MgZn₃S₄ (No. 6); PBEsol; lattice constant a: 6.277 Å; unit cell dimension b: 3.833 Å; lattice parameter c: 6.661 Å; volumetric mass density: 3.612 g/cc; mean nearest-neighbour distance: 2.331 Å; β (conventional cell): 90.04 °
GeSi₂N₄ (No. 6), 10 GPa; PBEsol; lattice constant a: 7.646 Å; unit cell dimension b: 2.942 Å; lattice parameter c: 7.699 Å; volumetric mass density: 4.080 g/cc; mean nearest-neighbour distance: 1.739 Å; d_min(N–first shell): 1.708 Å
ScCdInO4 (R3m), at 3 GPa; PBE; lattice constant a: 3.471 Å; lattice parameter c: 28.04 Å; volumetric mass density: 5.723 g/cc; mean nearest-neighbour distance: 2.120 Å; d_min(Sc–first shell): 2.005 Å; largest Sc–ligand distance in the first coordination shell: 2.136 Å
monoclinic NaOH (P21/m); PBEsol; lattice constant a: 3.407 Å; unit cell dimension b: 3.371 Å; lattice parameter c: 5.655 Å; volumetric mass density: 2.139 g/cc; mean nearest-neighbour distance: 1.419 Å; β (conventional cell): 107.0 °; vs measured: NaOH (Cmcm): density 2.03 g/cm³
TaVO₅ (No. 11), ε_[100] = -0.5%, uniaxial; PBEsol; lattice constant a: 3.878 Å; unit cell dimension b: 3.720 Å; lattice parameter c: 12.41 Å; volumetric mass density: 5.787 g/cc; mean nearest-neighbour distance: 1.812 Å; d_min(Ta–first shell): 1.902 Å
SnSi3Ge4 (P3m1), +3.6% biaxial strain in the (0001) plane; PBE; lattice constant a: 4.203 Å; lattice parameter c: 26.58 Å; volumetric mass density: 4.032 g/cc; mean nearest-neighbour distance: 2.494 Å; d_min(Sn–first shell): 2.629 Å; largest Sn–ligand distance in the first coordination shell: 2.692 Å
BaSrRu2O6 (Imm2), +3% uniaxial strain along [010]; PBEsol; lattice constant a: 5.528 Å; unit cell dimension b: 8.111 Å; lattice parameter c: 5.562 Å; volumetric mass density: 6.965 g/cc; mean nearest-neighbour distance: 2.102 Å; d_min(O–first shell): 1.967 Å
Hf4SSe7 (P3m1); rev-vdW-DF2; lattice constant a: 3.732 Å; lattice parameter c: 24.64 Å; volumetric mass density: 7.257 g/cc; mean nearest-neighbour distance: 2.657 Å; d_min(S–first shell): 2.558 Å; largest S–ligand distance in the first coordination shell: 2.558 Å
InGaAsSb (No. 160); LDA; lattice constant a: 4.268 Å; lattice parameter c: 21.16 Å; volumetric mass density: 5.688 g/cc; mean nearest-neighbour distance: 2.585 Å; d_min(As–first shell): 2.557 Å; largest As–ligand distance in the first coordination shell: 2.606 Å
B₂NP (No. 187); rev-vdW-DF2; lattice constant a: 2.921 Å; lattice parameter c: 6.595 Å; volumetric mass density: 2.269 g/cc; mean nearest-neighbour distance: 1.687 Å
Li4V3GaO8 (C2/m); PBE+U; lattice constant a: 10.38 Å; unit cell dimension b: 5.952 Å; lattice parameter c: 5.176 Å; β (conventional cell): 109.8 °
Ge₃Si₃N₈ (No. 146), ε_[0001] = -0.5%, uniaxial; PBE; lattice constant a: 9.449 Å; lattice parameter c: 5.766 Å; volumetric mass density: 4.628 g/cc; mean nearest-neighbour distance: 1.773 Å; d_min(Si–first shell): 1.739 Å; largest Si–ligand distance in the first coordination shell: 1.800 Å